Computed values

- NH2/NH3-terminated AlN(0001) (3:1 ratio, all surface Al atoms capped), band of the torsion of NH3 bonded to Al (mixed with the motion of the slab's own bonds; one mode per cell), slab model with a cell area of 1.0 nm²: r2SCAN+rVV10 (remark: the slab has an unscreened polarization field) share of the named motion in the band 50 %
- α-cristobalite SiO2(101) with 4.9 single silanols per nm², band of the rock of CH3 bonded to N (the 3rd highest in wavenumber of 3 such; 4 modes per cell) at the reacting site before the step O-Hf(C5H5)(NMe2)2* → O-HfH(C5H5)(NMe2)* + MeN=CH2 (earlier: HfCp(NMe2)3 binds at O-H and loses NMe2 as HNMe2), 1.6 nm² cell: r2SCAN+rVV10 share of the named motion in the band 70 %
- otherwise H-covered Si(110), band of the rock of SiH3 bonded to Si (2 modes per cell) at the reacting site after the step Si2H6(g) → Si2H5* + H* (at two bonded surface atoms (bare Si and bare Si)), 1.3 nm² cell: r2SCAN+rVV10 (remark: the product may have lower forms) share of the named motion in the band 62 %
- H-terminated Ge(100)-(2×1) (one H per dimer atom), band of the skeletal bend at N bonded to two C and Ge (mixed with the Ge-N stretch of N bonded to two C and Ge; skeletal bend at Ge bonded to three Ge and N; one mode per cell) at the reacting site after the step Ge-H* + SiMe3(NMe2) → Ge-NMe2* + SiHMe3, slab model with a cell area of 1.3 nm²: r2SCAN+rVV10 (remark: the product may have lower forms) share of the named motion in the band 39 %
- a-Si3N4 surface model with NH2 and NH terminations (areal densities of 4.3 and 4.3 nm⁻², respectively), band of the wag of NH2 bonded to Si (one mode per cell), slab model with a cell area of 1.2 nm²: r2SCAN+rVV10 (remark: one small patch, and a learned potential made the glass; less sure, as it couples to atoms that were held) share of the named motion in the band 64 %
- surface-hydroxylated α-Al2O3(0001) with both non-bridging (5.1 nm⁻²) and bridging (5.1 nm⁻²) OH, band of the bend of OH bonded to Al (mixed with the antisymmetric Al-O stretch of OH bonded to three Al; bend of OH bonded to three Al; 7 modes per cell), slab model with a cell area of 1.4 nm²: r2SCAN+rVV10 share of the named motion in the band 52 %
- hydroxylated monoclinic HfO2(001), with 7.6 bridging OH per nm², band of the rock of CH3 bonded to Si (mixed with the antisymmetric Si-C stretch of CH3 bonded to Si; the 3rd highest in wavenumber of 3 such; 2 modes per cell) at the reacting site after the step O-H* + SiMe3(NMe2) → O-SiMe3* + HNMe2, 1.1 nm² cell: r2SCAN+rVV10 (remark: the product may have lower forms) share of the named motion in the band 76 %